* Co9Mo (space group P-6m2): r²SCAN magnetic moment 1.6 μ_B/atom
* Ni3CoSi8 (space group Pmmm), -0.75% (001) biaxial strain: vdW-DF2 theoretical energy gap 0.0 eV
* V2FeRb2O7 (space group P-421m): PBE+U ΔE_f -2.3 eV per atom
* Ge2SSe3, sheet: PBE (remark: doubtful) near-Fermi-level density of states (DOS, window half-width ≈ 0.2 eV) 0.176 states/eV per atom
* VAuO2 (space group R-3m): PBEsol (remark: doubtful) volume per atom 13 Å³ per atom
* VZnNd2O6 (space group P4/mmm): PBEsol lattice parameter a 3.819 angstrom, c-axis lattice parameter 7.803 angstrom, crystallographic density D_x 7.306 g/cm3, average distance from each atom to its closest neighbor 2.027 angstrom
* VZrHf2O8 (space group Cmmm), -3.6% (001) biaxial strain: SCAN highest spin moment of any atom 0.978 Bohr magnetons
* GaInNSb (space group P3m1), +1% (0001) biaxial strain: PBE+D3 (remark: doubtful) mean magnitude of the group velocity on the Fermi surface 4.149 10⁵ m/s
* 2H-molybdenum(IV) telluride, +4.5% (0001) biaxial strain, out-of-plane dimension fixed: LDA strain energy per atom 49.67 meV per atom, average in-plane stress (σ_xx + σ_yy)/2 (tensile > 0) 6.536 GPa
* RbAu (space group Pm-3m), on the lattice of CsAu: PET-OMat-S (machine-learned potential) G_VRH 4.66 GPa, E_VRH 11.25 GPa, elastic modulus C11 16.35 GPa, elastic modulus C12 1.47 GPa, elastic modulus C44 3.37 GPa, Hill-averaged Poisson ratio 0.208
* ordered WGe0.2Si1.8 (space group Fmm2), -2.4% axial strain in the [010] direction: rev-vdW-DF2 (remark: doubtful: the average over energy may be far from the value at the Fermi level itself, and can even change the other way) near-Fermi-level density of states (DOS, window half-width ≈ 0.4 eV) 0.161 states/eV per atom
* AlGaScN3 (space group P3m1): PBEsol (remark: without LO-TO splitting) highest optical phonon frequency at Γ 731 cm⁻¹
* Cd2SnZnO4 (space group Pmm2), -1% uniaxial strain along [001]: HSE06@PBE theoretical direct band gap 2.370 eV
* TiSnPb2O6 (space group P4mm): HSE06 theoretical direct band gap 3.328 eV
* ordered Hg0.5Zn0.5S0.5Se0.5 (space group R3m), pressurized to 4 GPa: PBE ΔV/V -6.506 %
* VSiC2 (space group P63mc), pressurized to 5 GPa: r²SCAN near-Fermi-level density of states (DOS, window half-width ≈ 0.2 eV) 0.470 states/eV per atom
* ordered Ta0.5Nb0.5N (space group Cm), -1% (010) biaxial strain: r²SCAN lattice parameter a 16.72 angstrom, unit cell dimension b 3.278 angstrom, c-axis lattice parameter 5.627 angstrom, crystallographic density D_x 9.754 g/cm3, average distance from each atom to its closest neighbor 2.050 angstrom, distance from niobium to the closest atom in its first coordination shell 2.037 angstrom
* Cr4La3BaO12 (space group Pm): PBE+U lattice parameter a 5.556 angstrom, unit cell dimension b 7.924 angstrom, c-axis lattice parameter 5.591 angstrom, angle β between the conventional lattice vectors a and c 90.40 °
* ordered Ta0.375Nb0.625N (space group P3m1), +1.5% (0001) biaxial strain: r²SCAN volume per atom 11 Å³ per atom
* beta-bismuth(III) arsenate, -1% (001) biaxial strain: PET-MAD-S 1.6+D3(BJ) (machine-learned potential) strain energy per atom 2.210 meV per atom, average in-plane stress (σ_xx + σ_yy)/2 (tensile > 0) -2.883 GPa
* Cr3Si-type OsNb3, +2% axial strain in the [001] direction: SevenNet-l3i5 (machine-learned potential) strain energy per atom 3.186 meV per atom, uniaxial tensile stress (negative in compression) 2.949 GPa
* infinite-layer FeCaO2 (space group P4/mmm): PBE+U near-Fermi-level density of states (DOS, window half-width ≈ 0.2 eV) 0.117 states/eV per atom, near-E_F spin polarization -16.48 %, highest spin moment of any atom 3.645 Bohr magnetons
* rutile NiF2 (space group P42/mnm), +1.2% biaxial strain in the (001) plane: PBEsol lattice parameter a 4.692 angstrom, c-axis lattice parameter 3.010 angstrom, crystallographic density D_x 4.846 g/cm3, average distance from each atom to its closest neighbor 1.998 angstrom, distance from nickel to the closest atom in its first coordination shell 1.998 angstrom, first-shell Ni bond distance (max.) 2.004 angstrom; vs lab value: unstrained NiF2 (P42/mnm): density 4.7 g/cm³ (298 K); unstrained NiF2 (rutile, P42/mnm): a = 4.65, c = 3.08 Å
* Ta3Hf2V3C8 (space group Pm), +3% (100) biaxial strain, out-of-plane dimension fixed: r2SCAN+rVV10 theoretical energy gap 0.0 eV